DFT results

## K4AuI2Cl (Cmmm)
HSE06 hybrid DFT results
energy relative to the P-1 order: 4.081 meV/atom